DFT results

strontium carbonate (SrCO$_3$) (space group P2$_1$/m, #11), (010) facet, 5.1 Å film | DFT (LDA) | conduction band minimum below the vacuum level 2.51 eV
Hg$_3$Se$_4$Tl$_2$ (space group C2/c, #15), S at the Se position (SSe) (site 1 of 2), 1 in 16 | MACE-MPA-0+D3(BJ) (machine-learned potential) | ΔE$_{sub}$ -0.02 eV